DFT results

PBEsol run on Si: silicon with 3 As added and 2 Si removed, in charge state +2, structure dbb80f finished: ΔE vs. initial structure = -0.79 eV